NaVO2 (R-3m) by DFT (r2SCAN) → average volume per atom 10 Å3/atom
Sc15In32AlO72 (P3) by DFT (r2SCAN) → total magnetic moment per atom 0.0 μB/atom
Zn2TeSe (P3m1), (11-20) surface by r2SCAN+rVV10 → ionization potential 5.5 eV
KN₂P (No. 122) by DD-RSH-CAM → calculated band gap energy E_g from DD-RSH-CAM 6.43 eV
chalcopyrite ZnSnP2 (I-42d) by r2SCAN+rVV10's gap, shifted by Allen-Heine-Cardona theory (r2SCAN) and a learned potential's expansion (of a structure that only it relaxed) → band gap energy E_g at T = 300 K (phonons calculated with r2SCAN) 1.13 eV
B₂O₆Pb₃ (No. 12) by r2SCAN+rVV10 → total magnetic moment per atom 0.0 μB/atom
Ni₉Pt₂Sb (No. 164) by DFT (r2SCAN) → modulus of rigidity 86 GPa, elastic modulus 225 GPa
Co₂Ga₃ (No. 164) by DFT (r2SCAN) → heat of formation -0.2 eV/atom